First-principles data

Ba2O6RuSn (P4/mmm, No. 123) by MACE-MPA-0 (machine-learned potential) -> E_f -2.1 eV/atom
AsIn3Sb2 (Cc, No. 9), P1 site ordering, fraction of unlike pairs = 56% by SevenNet-l3i5 (machine-learned potential) -> E_f -0.2 eV/atom
CdGa3MgO8Sc (R3m, No. 160) by DFT-PBEsol -> E_f -2.2 eV/atom
MoNbSeTe3 (P3m1, No. 156) by DFT (LDA) (remark: doubtful: it includes the strain energy of another functional's geometry) -> E_f -0.4 eV/atom
AlAuO2 (P3m1, No. 156) by DFT-PBE (remark: doubtful: it relaxed to a cell whose proportions differ from the given one's by over 8%) -> E_f -1.3 eV/atom
BiPb (R-3m, No. 166) by SevenNet-0 (machine-learned potential) -> E_f 0.0 eV/atom
Pb2HfTiO6 (P4mm) by DFT (r2SCAN) (remark: doubtful: it includes the strain energy of another functional's geometry) -> E_f -2.7 eV/atom
Ca2AgSn (Amm2) by PET-MAD-S 1.6 (machine-learned potential) (remark: doubtful: it relaxed to a cell whose proportions differ from the given one's by over 8%) -> E_f -0.5 eV/atom
F12Fe4KLi3 (Pm, No. 6) by PBE+U -> E_f -2.8 eV/atom
tulameenite (CuFePt2) by DFT-PBEsol (remark: not the ground state) -> E_f -0.2 eV/atom
NiMo (Pm-3m) by vdW-DF-cx -> E_f 0.3 eV/atom
O6RbScTi2 (I-42m, No. 121) by DFT-PBE -> E_f -3.0 eV/atom
B3Co2Mo (Pmc2_1, No. 26) by DFT-PBE -> E_f 0.1 eV/atom
WVSi4 (I41/amd) by DFT-PBEsol -> E_f -0.5 eV/atom
C3PbSi3Sn (P3m1, No. 156) by DFT-PBE -> E_f 0.4 eV/atom
CdMg2O4Zn (Cm, No. 8) by MACE-MPA-0 (machine-learned potential) -> E_f -2.0 eV/atom
Se4SnZr (I-4, No. 82) by DFT-PBE -> E_f -0.6 eV/atom
CoNiO4Pd2 (P2/m, No. 10) by DFT (LDA) (remark: doubtful: it includes the strain energy of another functional's geometry) -> E_f -1.1 eV/atom
AlLaO3 (I4/mcm, No. 140) by DFT-PBEsol (remark: doubtful: it includes the strain energy of another functional's geometry) -> E_f -3.4 eV/atom [lab value: La2Al2O6 (R-3c): formation enthalpy -3588 kJ/mol (298 K)]
Bi2GeO6Zn (R3, No. 146) by DFT (r2SCAN) (remark: doubtful: it includes the strain energy of another functional's geometry) -> E_f -1.5 eV/atom
MgO by DFT (LDA) (remark: doubtful: it includes the strain energy of another functional's geometry) -> E_f -3.1 eV/atom [lab value: formation enthalpy -601.7 kJ/mol (periclase, 298 K, coarse crystals)]
Hf3SnO8 (Pm-3m) by DFT-PBEsol -> E_f -3.0 eV/atom
C5HfSi4 (R3m, No. 160) by DFT-PBEsol -> E_f -0.1 eV/atom
Ga4Sr (I4/mmm, No. 139) by DFT-PBE (remark: doubtful: it includes the strain energy of another functional's geometry) -> E_f -0.4 eV/atom